Calculated properties

## YCuOTe (space group P3m1)
LAK results
remark: doubtful: it includes the strain energy of another functional's geometry
formation energy from the elements: -1.7 eV per atom